First-principles data

bare Si(001) slab with the (2×1) reconstruction, band of the symmetric Si-Cl stretch of Cl bonded to Si (mixed with the skeletal bend at SiH bonded to C and two Cl; one mode per cell) at the reacting site after the step SiH2Cl2(g) → SiHCl2* + H* (at the two atoms of one dimer (bare Si and bare C)), cell area 2.4 nm² / rev-vdW-DF2 (remark: not checked against measurements; the product may have lower forms) / infrared intensity (per cell, field normal to the surface) 14 km/mol